DFT results

| Formula | Case | Functional | Remark | Initial-state O 1s binding-energy shift (relative to its element's mean in the defect-free film) [eV] | Initial-state O 1s binding-energy shift (relative to the same atom without the defect) [eV] |
|---|---|---|---|---|---|
| reduced-density amorphous InGaZnO4 (ρ = 5.24 g cm⁻³) | O atom (bonded to 2 In and 2 Zn; 3.52 Å from the defect) at an O vacancy (charge 0; the missing O was bonded to 1 In, 2 Ga and 1 Zn; nearest metals Zn at 1.7 Å, Ga at 1.8 Å, Ga at 1.9 Å, In at 2.5 Å and Zn at 3.7 Å) | r2SCAN meta-GGA | not checked against measurements; a learned potential made the glass; with the core hole its sign may differ | 0.26 | 0.15 |